Formula & Case & Method & Remark & C_Q(¹¹⁵In) [MHz] \\
\hline
a-InGaZnO$_{4}$ & In atom (bonded to 5 O; 3.16 Å from the defect) at an O vacancy (charge +2; the missing O was bonded to 3 In; nearest metals In at 2.1 Å, In at 2.2 Å, In at 2.2 Å, Zn at 3.0 Å and In at 3.2 Å) & HSE06 on r2SCAN geometries & such values missed their lab check, which had only other elements; a learned potential made the glass & 202 \\